Calculated properties

ordered Ga₀.₇₅Al₀.₂₅P₀.₂₅As₀.₇₅ [Pmm2], uniaxial [100] strain of +3% / GFN1-xTB (tight binding) / strain energy 4.919 meV atom⁻¹ / uniaxial stress (tension positive) 2.274 GPa
ordered Mg₀.₂₅Cd₀.₇₅S₀.₂₅Se₀.₇₅ [P3m1], biaxial ε_∥ = -1.5%, (0001) plane / r2SCAN meta-GGA / cell volume per atom 27 Å3/atom
Cs1 Se2 Ti1 [C2/c], biaxial ε_∥ = -2%, (100) plane / r2SCAN meta-GGA (remark: doubtful) / hole effective mass (harmonic mean over directions) 4.221 m_e
S8 Ta3 W1 [P6̄m2] / PET-OMAD-S (machine-learned potential) (remark: doubtful: it includes the strain energy of another functional's geometry) / formation energy -1.1 eV atom⁻¹